Calculated properties

With DFT (r2SCAN), we obtain for Hg3S2Se (space group Cm) an a-axis length of 7.361 Å, a b-axis lattice constant of 12.76 Å and a cell parameter along the c axis of 6.946 Å. With optB88-vdW, we obtain for W2VGeSi5 (space group I4mm) a density of states within about 0.4 eV of the Fermi energy of 0.262 states/eV per atom. Calculations on the IrBa3O6(010) surface (space group C2/m) (9.0 Å thick layer) with hybrid DFT (HSE06) (remark: not the ground state; doubtful: the cells may differ in a second way, such as a distortion that only some of them made, so their differences needn't come from the stated change) yield a calculated electronic band gap of 1.15 eV. Calculations on an atomically thin sheet of TiHfSe2Te2 (space group Cm) (1-layer) with r2SCAN+D3(BJ) yield a calculated electronic band gap of 0.00 eV. Calculations on SnCd2Pb4Te7 (space group Cm) with DFT (r2SCAN) yield a calculated max. energy gap near E_F of 0.280 eV and a calculated E_LUMO − E_HOMO of 0.280 eV. Calculations on the (100) surface of CoPdNi (space group C2/m) (10.6 Å film) with r2SCAN+rVV10 yield a density of states within about 0.2 eV of the Fermi energy of 0.888 states/eV per atom, a spin polarisation near the Fermi level of -68.97 % and a largest local magnetic moment (spin contribution) of 2.137 μ_B. With hybrid DFT (HSE06), we obtain for Pt2MoSiGe2 (space group Pmc21) a density of states within about 0.4 eV of the Fermi energy of 0.181 states/eV per atom. Calculations on the Mo5W4Zr(101) surface (space group P4/mmm) (9.3 Å thick layer) with HISS (remark: doubtful: it includes the strain energy of another functional's geometry) yield a surface energy of 3.82 J m⁻². Calculations on a titanium atom occupying an iridium lattice site (Ti_{Ir}) in IrNaK2H6 (space group Fm-3m) (1 out of 4) with BLYP (remark: doubtful: it includes the strain energy of another functional's geometry) yield a ΔE_sub of 1.87 eV. With MACE-MPA-0 (machine-learned potential), we obtain for a phosphorus atom occupying a tellurium lattice site (P_{Te}) in a sheet of GeTiTe3 (1 out of 24) a ΔE_sub of 0.28 eV. Calculations on Pt2IrRuLa8 (space group P2/m) with DFT (r2SCAN) yield a density of states within about 0.4 eV of the Fermi energy of 0.945 states/eV per atom. With DFT-LDA, we obtain for the VCuO3(010) surface (space group Cm) (6.3 Å thick layer) an electron affinity (EA) of 5.03 eV. Calculations on Ti2TaMn (space group P4/mmm) with DFT (PBEsol) yield a second-order elastic constant C13 of 126.1 GPa, a second-order elastic constant C33 of 228.7 GPa, a second-order elastic constant C44 of 32.12 GPa, a Poisson's ratio (Voigt–Reuss–Hill average) of 0.393, a polycrystalline P-wave velocity of 4.955 km s⁻¹ and a transverse wave speed c_T in a polycrystalline solid of 2.084 km s⁻¹. Calculations on the (111) facet of Li2PtH6 (lithium hexahydridoplatinate(IV)) (space group Fm-3m) (15.3 Å thick layer) with optB88-vdW yield an ionization energy of 6.45 eV. With DD-RSH-CAM, we obtain for a neutral vacant sulfur site (Va_{S}) (site 2 of 2) in Cu2SrGeS4 (space group P3221) (supercell size: 24 atoms) a calculated max. energy gap near E_F of 2.952 eV and a calculated E_LUMO − E_HOMO of 2.952 eV. As measured, undoped Cu2SrGeS4 (trigonal) has a band gap of 2.8 eV. With DFT (PBEsol), we obtain for neutral interstitial arsenic (As_{i}) in Pd5LaCaAs2 (space group P4/mmm) (supercell size: 36 atoms) a density of states within about 0.4 eV of the Fermi energy of 0.389 states/eV per atom.